Calculated properties

Calculations on the point defect F_i in Hf (P63/mmc) (at 1 bar F2, assuming no compound formation) with DFT (r2SCAN) (remark: not checked against measurements; beyond the dilute limit, so only a formal value) yield a log10 of the equilibrium concentration of dissolved F in atoms per host atom at 100 °C of 48.5, a log10 of the equilibrium concentration of dissolved F in atoms per host atom at 400 °C of 25.1 and a log10 of the equilibrium concentration of dissolved F in atoms per host atom at 800 °C of 14.3.
Calculations on the point defect F_i in AlCTa2 (P63/mmc) (at 1 bar F2, assuming no compound formation) with RPBE on rescaled r2SCAN geometries (remark: not checked against measurements; beyond the dilute limit, so only a formal value) yield a log10 of the equilibrium concentration of dissolved F in atoms per host atom at 100 °C of 18.7, a log10 of the equilibrium concentration of dissolved F in atoms per host atom at 400 °C of 8.4 and a log10 of the equilibrium concentration of dissolved F in atoms per host atom at 800 °C of 3.7.